Calculated properties

Formula	Symmetry	Theory	Theoretical Eg [eV]
MgZnSe2	P3m1	HSE06	2.29
MnP-type RuP	-	HSE06	0.00
Rh2Al2Bi	P-3m1	r²SCAN+rVV10	0.00
Sr2YPSe6	I4/mcm	r²SCAN	0.00
BaBiPdNbO6	R3	HSE06	3.01
rhombohedral Ba2BiSbO6	-	r²SCAN	2.34
Tl4SnS3	P2_1/c	r²SCAN+rVV10	0.88
Nb3As4	P6_3/mmc	r²SCAN+rVV10	0.00